Calculated properties

Within GGA-PBEsol, the band of the bend of OH bonded to two Hf (the highest in wavenumber of 4 such; one mode per cell) at the reacting site after the step O-H* + Si(nPr)Cl3 → O-Si(nPr)Cl2* + HCl on hydroxylated monoclinic HfO2(-111) with terminal and bridging OH densities of 2.3 and 2.3 nm⁻² respectively (lateral cell size 1.3 nm²) (remark: not checked against measurements; the product may have lower forms; rough, from few k-points) is found to have a sum of the two in-plane components of the infrared intensity per cell of 110 km/mol.

The complex formed by substitutional Ga on the Mg site and substitutional Ga on the Mg site (GaMg–GaMg) in magnesium oxide (charge -1, spin 1/2, about C2h symmetry, nucleus: O with 5 Mg at 2.07 to 2.14 Å and 1 Ga at 2.16 Å, 2.16 Å from the atom with the most spin, mean of 2 alike) was studied in HSE (remark: this charge is never the stable one), where its ¹⁷O A_iso equals -49.7 MHz, its A_dip(¹⁷O) (A∥ = A_iso + 2A_dip) equals -6.14 MHz, its ¹⁷O nuclear quadrupole coupling e²Qq/h equals -1.27 MHz, its asymmetry parameter η equals 0.22, its spin density integrated over the atom's Voronoi cell equals 0.040 electrons and its s-orbital spin population in the atom's PAW sphere equals 0.005 electrons.